amorphous Ga-Zn-O with Ga:Zn = 2:1, Ga atom (bonded to 4 O; 3.21 Å from the defect) at an O vacancy with one H 3.6 Å away (charge -1; as H on metal; the missing O was bonded to 2 Ga and 1 Zn; the metals nearest to the vacant site are Ga at 1.5 Å, Ga at 1.6 Å, Zn at 2.1 Å, Ga at 3.2 Å and Ga at 3.2 Å) / HSE06 on r2SCAN geometries (remark: such values missed their lab check; a learned potential made the glass; metals trap two of the electrons; includes a lasting rearrangement of the glass; the sign means little, as η is near 1) / quadrupole coupling C_Q of ⁷¹Ga: -15.8 MHz
amorphous In-Ga-O with In:Ga = 1:1, Ga atom (bonded to 4 O; to 5 O without the defect; 2.31 Å from the defect) at an O vacancy holding one H (charge +1; as H on metal; the missing O was bonded to 3 Ga; nearest metals Ga at 1.7 Å, Ga at 2.0 Å, Ga at 2.3 Å, Ga at 3.3 Å and In at 3.5 Å) / HSE06 on r2SCAN geometries (remark: such values missed their lab check; a learned potential made the glass) / quadrupole coupling C_Q of ⁷¹Ga: -14.7 MHz
a-In–Ga–Zn–O with cation ratio In:Ga:Zn = 1:3:2, Ga atom (bonded to 4 O; 2.60 Å from the defect) at an O vacancy (charge +2; the missing O was bonded to 2 Ga and 1 Zn; nearest metals Ga at 1.9 Å, Zn at 2.6 Å, Ga at 2.6 Å, Ga at 3.3 Å and Zn at 3.4 Å) / HSE06 on r2SCAN geometries (remark: such values missed their lab check; a learned potential made the glass) / quadrupole coupling C_Q of ⁷¹Ga: 38.8 MHz
amorphous In-Ga-O with In:Ga = 1:5, Ga atom (bonded to 4 O; to 5 O without the defect; 3.70 Å from the defect) at an O vacancy (charge 0; the missing O was bonded to 1 In and 2 Ga; nearest metals Ga at 1.3 Å, Ga at 1.4 Å, In at 2.6 Å, Ga at 3.3 Å and In at 3.7 Å) / HSE06 on r2SCAN geometries (remark: such values missed their lab check; a learned potential made the glass; the sign means little, as η is near 1) / quadrupole coupling C_Q of ⁷¹Ga: -16.8 MHz